Simulation summary

- Ru₂Al₃ (I4/mmm, No. 139), Hf in solid solution, Δμi ≤ 0 and vacancy E_f ≥ 0 as the only bounds on the rich limits, no limits from other compounds: RPBE on r2SCAN geometries (remark: the same calculation in r2SCAN missed its lab check; this route is in doubt) activation energy for Ru-vacancy-mediated diffusion at equilibrium under Ru-rich conditions, referenced to the most stable site 7.79 eV, activation energy for Al-vacancy-mediated diffusion at equilibrium under Ru-rich conditions, referenced to the most stable site 3.06 eV, activation energy for Ru-vacancy-mediated diffusion at equilibrium under Al-rich conditions, referenced to the most stable site 3.30 eV, activation energy for Al-vacancy-mediated diffusion at equilibrium under Al-rich conditions, referenced to the most stable site 4.18 eV
- amorphous In-Ga-Zn oxide (In:Ga:Zn = 3:2:1), metal with a share of the trapped electrons at interstitial H (charge -1; with two electrons trapped on metals): r²SCAN (remark: such values missed their lab check, which had only other elements; a learned potential made the glass; most sites may ionize in a larger cell; some sites include a lasting rearrangement of the glass; most sites are probably less stable than at charge +1) ¹¹⁵In NMR quadrupolar coupling magnitude abs(C_Q), averaged over 45 In sites 251 MHz, min. absolute ¹¹⁵In QCC (C_Q, 45 In sites) 95 MHz, unsigned quadrupolar coupling C_Q of the ¹¹⁵In nucleus, greatest value among 45 sites where the species is In 455 MHz, standard deviation (1σ) of the magnitude of the ¹¹⁵In quadrupolar coupling constant C_Q over 45 In sites 84 MHz, mean magnitude of the ¹¹⁵In quadrupolar coupling constant C_Q over the 10 sites coordinated by 3 O 284 MHz, mean magnitude of the ¹¹⁵In quadrupolar coupling constant C_Q over the 22 sites coordinated by 4 O 263 MHz
- hydroxylated rutile SnO2(110), with 4.7 terminal OH and 4.7 bridging OH per nm², surface O atom (bonded to 2 Sn, and to In of the adsorbate; 0.7 Å below the adsorbate-free surface's top heavy atom) beside the adsorbed product of the step O-H* + InMe3 → O-InMe2* + CH4, coverage 0.78 per nm²: r2SCAN+rVV10 (remark: the product may have lower forms) minimum O–Sn bond length 2.04 Å, distance from O to its farthest bonded Sn neighbor 2.05 Å, surface–adsorbate O–In bond length 2.17 Å
- (V_O + 2H) defect near the interface of orthorhombic Hf₀.₅Zr₀.₅O₂(100) on an amorphous Al₂O₃ layer, 0.7 Å deep in a-Al₂O₃, measured from interface 1: HSE06 (remark: one site in one model; the passivant doesn't stay bonded at the defect) total spin moment in charge state +4 0.00 Bohr magnetons
- Co substituting for Ti at the (113) twin boundary in C54 TiSi2, one solute atom per 0.72 nm², with a the shortest axis and c the longest: PBEsol (remark: not checked against measurements) min E_seg vs. substitutional solute in bulk TiSi₂ (E_seg < 0: segregation favored) -1.72 eV
- outward diffusion of B at the Al/Rh-terminated RhAl(110) surface, 1.3 B atoms/nm², from its most stable site 2.15 to 4.3 Å deep to that up to 2.15 Å deep: BEEF-vdW on rescaled rev-vdW-DF2 geometries (remark: not checked against measurements) overall electronic energy barrier (w/o ZPVE) 0.55 eV
- rhombohedral Bi2Se3 (R-3m), interstitial Zn: r2SCAN+rVV10 with HSE06 band edges (remark: a further charge may be stable; a lower state may be missing; this method missed its lab check) upper limit of the stable charge-state range 2 e, lowest stable defect charge state 0.00 e
- ZrN (Fm-3m, No. 225), under uniaxial tension along [110], all other stress components relaxed: r²SCAN (remark: past the first instability in r2SCAN) deformation energy ΔE at 37.5% strain in tension 906.1 meV atom⁻¹, deformation energy ΔE at 40% strain in tension 982.3 meV atom⁻¹, deformation energy ΔE at 42.5% strain in tension 1057.9 meV atom⁻¹, deformation energy ΔE at 45% strain in tension 1132.2 meV atom⁻¹
- bond scission Si₃H₈* → SiH₃SiHSiH₃* + H* on Ru/Si-terminated CsCl-structure RuSi(110) bearing 3.1 coadsorbed PF₃ per nm², 0.97 nm² surface supercell: RPBE//rev-vdW-DF2 (remark: an adsorbate has partly split; an adsorbed state may be short-lived) Ea of the reverse step, with the products adsorbed apart as the reference 0.52 eV
- amorphous Ga-Zn-O with Ga:Zn = 2:1, Ga atom (bonded to 4 O; 3.92 Å from the defect) at an O vacancy with one H 2.0 Å away (charge -1; as H on metal; the missing O was bonded to 2 Ga and 2 Zn; the metals nearest to the vacant site are Ga at 1.5 Å, Zn at 1.6 Å, Ga at 2.0 Å, Zn at 2.7 Å and Zn at 2.8 Å): r²SCAN (remark: not checked against measurements; a learned potential made the glass; metals trap two of the electrons; without the cell's charged background, about 0.2 eV higher per unit of positive charge; with the core hole its sign may differ) initial-state ΔBE(Ga 1s) vs. the Ga mean in the defect-free film 0.25 eV, Ga 1s binding energy shift in the initial-state approximation, relative to the same atom without the defect -0.06 eV
- Co_5 on NH-terminated TiN(111), NH filling every site of the next N layer, lowest-lying isomer found, unreacted with the support: r2SCAN+rVV10 (remark: this method missed its lab check; the intact adatom is only metastable; rests on an intact structure that is metastable against reacting with the surface; an idealized termination) energy released per atom when isolated adatoms aggregate into the cluster (positive if exothermic) 0.00 eV, reaction energy for cluster(N) → cluster(N−1) + isolated adatom, all adsorbed -0.80 eV
- the gas-phase protolysis ReCl5 + CH3OH → Re(CH3O)Cl4 + HCl: PW6B95-D3(BJ)//ωB97X-D3(BJ) (remark: the same calculation in ωB97M-V missed its lab check on activation energies; strong spin-orbit coupling is left out) enthalpy barrier at 298 K with respect to the free reactants on the triplet potential energy surface 2.7 kJ mol⁻¹
- thermal ALD of Ni on Ni(111) from Ni(iPr-dad)2, then O2, doses: 10 Pa for 2 s then 100 Pa for 10 s, with 5 s purges, iPr-dad: 1,4-diisopropyl-1,4-diazabutadiene: a mean-field microkinetic model on RPBE//rev-vdW-DF2 (worse than guessing on published processes) (remark: this model missed its lab check; the growth of metal is probably false, as such processes give oxides; the model has no sink for the precursor's carbon, so any that stays limits growth; saturation is unsure, as dense layers rebuild the surface; no growth of Ni; that may be false, as this functional puts deposition too far uphill) net Ni loading per cycle at T = 300 °C 0.00 atoms/nm², net Ni loading per cycle at T = 400 °C 0.00 atoms/nm²
- amorphous Ga-Zn oxide (Ga:Zn = 1:1), Ga atom (with a share of the trapped electrons; neighbours O at 1.89, 1.90 and 1.97 Å; nearest metal Zn at 2.56 Å; 1.52 Å from the defect) at an O vacancy (charge 0; the missing O was bonded to 1 Ga and 2 Zn; nearest metals Ga at 1.5 Å, Zn at 1.8 Å, Zn at 2.1 Å, Ga at 2.8 Å and Ga at 3.3 Å): r²SCAN (remark: a learned potential made the glass) defect-induced increase in the s-electron population of the atom's sphere 0.09
- reaction OH* → H* + O* on Al/Cu-terminated η2-CuAl(001) (axes b < c < a): rev-vdW-DF2 (remark: not checked against measurements) reaction energy at infinite separation of the adsorbed species -0.05 eV
- the gas-phase ion-pair formation e⁻ + PH2(NiPr2) → PH2⁻ + NiPr2⁺ (rearranged) + e⁻: PBE0-D3(BJ)//ωB97X-D3(BJ) (remark: not checked against measurements) thermochemical threshold at 0 K 6.12 eV
- cubic diamond (C), substitutional B paired with H in an interstitial position, total magnetic moment 0 μB for q = 0 and 1 μB for q = -1: HSE06 (remark: the pair isn't bound at some charges; the carrier changes its orbital on the way; one vibration describes it poorly; from an extrapolated curve; such barriers missed their lab check, and real ones can be far lower) classical electron-capture energy barrier from the crossing of the configuration-coordinate curves, initial charge 0 1.92 eV, activation barrier for capture of an electron at charge 0, Marcus model 0.18 eV
- reaction AlH3(N(CH3)3)* → AlH3* + N(CH3)3* on Ru(0001) precovered with 1.3 hfac per nm², 1.59 nm² cell, hfac: hexafluoroacetylacetonate: r2SCAN+rVV10//rev-vdW-DF2 (remark: the same calculation in rev-vdW-DF2 missed its lab check on clean surfaces' barriers; the clean surface's value is doubtful; the clean surface's cell may differ in width) transition-state destabilisation relative to the clean surface, both energies referenced to the gas (positive = less stable) 0.04 eV
- a single Mn adatom on Au(111) under 3% of biaxial compression: transition-state theory on PBEsol with r2SCAN+rVV10's prefactor (remark: not checked against measurements; the adatom is metastable, as it's lower once it enters or rearranges the surface; only a scale, as the barrier is under 3 kT) surface-diffusion hop rate per path, lowest-barrier direction, 25 °C 2e+11 s⁻¹, surface-diffusion hop rate per path, lowest-barrier direction, 100 °C 3.2e+11 s⁻¹, surface-diffusion hop rate per path, lowest-barrier direction, 250 °C 5.7e+11 s⁻¹, surface-diffusion hop rate per path, lowest-barrier direction, 400 °C 7.8e+11 s⁻¹
- reaction Si3H8* → SiH3SiH2* + SiH3* on Si-terminated PtSi(011) (axes b < a < c) precovered with 3.8 CH2CHCH2 per nm², 1.58 nm² surface supercell: rev-vdW-DF2 (remark: this method missed its lab check on clean surfaces' barriers; the layer rearranges into a higher form than its reference, and a lower one may exist; a lower path, on which other bonds change too, may exist) reaction barrier measured from the adsorbed reactant 2.24 eV, Ea of the reverse step, with the products adsorbed apart as the reference 3.01 eV, apparent activation barrier, referenced to the gas-phase reactant 1.75 eV
- an adlayer of Cp on Ir(100), 1.19 nm² cell: optB88-vdW//rev-vdW-DF2 (remark: not checked against measurements) mean formation energy per adsorbate at 0.8 per nm², against CH₄(g) and H₂(g) 3.01 eV, mean formation energy per adsorbate at 1.7 per nm², against CH₄(g) and H₂(g) 3.06 eV, mean formation energy per adsorbate at 2.5 per nm², against CH₄(g) and H₂(g) 3.19 eV, mean formation energy per adsorbate at 3.4 per nm², against CH₄(g) and H₂(g) 3.26 eV
- alpha-Al₂O₃, O-site N, total magnetic moment 1 μB for q = +2 and 0 μB for q = +1: DD-r2SCAN (remark: the spin is unsure) (+2/+1) double donor level above the valence band 2.23 eV, (+2/+1) double donor level below the conduction band 7.92 eV
- β-Ga2O3 (C2/m) with Se on 5.56% of the O sites (3.2×10²¹ cm⁻³), periodic array of neutral dopants, site beside 3 Ga (1 of them tetrahedral), at the undoped r2SCAN lattice, no spin-orbit coupling: r²SCAN (remark: not checked against measurements; the valence band edge is ill-defined) theoretical mean energy of the third-lowest impurity band in the gap (above the valence band edge) 0.99 eV, theoretical bottom of the third-lowest impurity band in the gap (above the valence band edge) 0.83 eV, theoretical top of the third-lowest impurity band in the gap (above the valence band edge) 1.24 eV, filling of the third-lowest impurity band in the gap 100 %, share on Se of the third-lowest impurity band in the gap 39 %, share on Se's neighbors of the third-lowest impurity band in the gap 9 %
- MgZn₃Se₄ (P-43m, No. 215), Ar in an interstitial position, chemically ordered alloy: r2SCAN with HSE06 band edges (remark: the carriers may be the host's own; a lower state may be missing; the guest may have taken a host atom's site) zero-phonon energy for electron capture at a centre of charge +2 1.80 eV, E_rel (e⁻ capture at q = +2) 1.63 eV, mean phonon energy Eph for capture of an electron by the +2 charge state 20 meV, lower-bound estimate of the Huang–Rhys parameter S for electron trapping in charge state +2 81.3, classical NMP barrier (e⁻ capture, initial charge state +2) 0.00 eV